encounter complex for gas-phase conversion of ScBr<sub>3</sub> and SiH<sub>2</sub>I<sub>2</sub> into ScBr<sub>2</sub>I and SiH<sub>2</sub>BrI by ligand exchange, total electron spin 0
functional: ωB97X-D3(BJ)
entropy at 298 K and 1 bar relative to the separated reactants: -161.6 J/(mol K)
total Hirshfeld charge on the first reactant's atoms: -0.31 e

the reactant complex of the gas-phase ligand exchange B(CH3)3 + Si(CH3)3(N(CH3)2) → B(CH3)2(N(CH3)2) + Si(CH3)4, singlet
functional: ωB97X-D3(BJ)
entropy at 298 K and 1 bar relative to the separated reactants: -233.4 J/(mol K)
total Hirshfeld charge on the first reactant's atoms: -0.37 e

intermediate of the gas-phase ligand exchange MoCp2Cl2 + AlCl3 → MoCpCl3 + AlCpCl2, S = 0, new bonds formed and old bonds not yet broken
functional: ωB97X-D3(BJ)
remark: spin-contaminated
entropy at 298 K and 1 bar relative to the separated reactants: -177.0 J/(mol K)
total Hirshfeld charge on the first reactant's atoms: 0.16 e
magnitude of the net spin population on the first reactant's atoms: 0.00

pre-reactive complex for the protonolysis reaction PtF<sub>6</sub> + CH<sub>3</sub>CH<sub>2</sub>OH → Pt(CH<sub>3</sub>CH<sub>2</sub>O)F<sub>5</sub> + HF in the gas phase, 2S+1 = 3
functional: ωB97X-D3(BJ)
entropy at 298 K and 1 bar relative to the separated reactants: -134.2 J/(mol K)
total Hirshfeld charge on the first reactant's atoms: -0.48 e
net spin population on the first reactant's atoms: 1.01

gas-phase ligand-exchange intermediate (reactants CuI + TiCl<sub>4</sub>, products CuCl + TiCl<sub>3</sub>I), S = 0, new bonds formed and old bonds not yet broken
functional: ωB97X-D3(BJ)
entropy at 298 K and 1 bar relative to the separated reactants: -140.0 J/(mol K)
Cu-Ti distance (additional bond between the two reactants): 2.91 Å
Cu-Ti Mayer bond order (additional bond between the two reactants): 0.12
total Hirshfeld charge on the first reactant's atoms: 0.29 e

gas-phase ligand-exchange intermediate (reactants MoOCl<sub>3</sub> + Al(C<sub>2</sub>H<sub>5</sub>)<sub>3</sub>, products MoO(C<sub>2</sub>H<sub>5</sub>)Cl<sub>2</sub> + Al(C<sub>2</sub>H<sub>5</sub>)<sub>2</sub>Cl), doublet, with both the old and the new bonds, off the path
functional: ωB97X-D3(BJ)
entropy at 298 K and 1 bar relative to the separated reactants: -207.6 J/(mol K)
total Hirshfeld charge on the first reactant's atoms: -0.08 e
net spin population on the first reactant's atoms: 0.96

intermediate of the gas-phase ligand exchange Ir(acac)(cod) + BCl3 → Ir(cod)Cl + BCl2OC(CH3)(CHC(CH3)(O)), singlet, with both the old and the new bonds; acac: acetylacetonate, cod: 1,5-cyclooctadiene
functional: ωB97X-D3(BJ)
entropy at 298 K and 1 bar relative to the separated reactants: -179.0 J/(mol K)
total Hirshfeld charge on the first reactant's atoms: 0.30 e

encounter complex for gas-phase conversion of Ti(CH<sub>3</sub>)Cl<sub>3</sub> and AlH(CH<sub>3</sub>)<sub>2</sub> into TiHCl<sub>3</sub> and Al(CH<sub>3</sub>)<sub>3</sub> by ligand exchange, total electron spin 0
functional: ωB97X-D3(BJ)
entropy at 298 K and 1 bar relative to the separated reactants: -170.5 J/(mol K)
Ti-Al distance (additional bond between the two reactants): 2.98 Å
Ti-Al Mayer bond order (additional bond between the two reactants): 0.22
Cl-Al distance (additional bond between the two reactants): 2.25 Å
Cl-Al Mayer bond order (additional bond between the two reactants): 0.66
total Hirshfeld charge on the first reactant's atoms: -0.02 e